Computed values

Within r2SCAN+rVV10, Nd4As3H3 in I-43d, no. 220 is found to have an energy of formation of -1.14 eV/atom. layered lithium cobalt oxide in R-3m, no. 166 (element: Li) was studied in r2SCAN+U, where its energy above rivals once emptied of Li equals 186 meV per atom.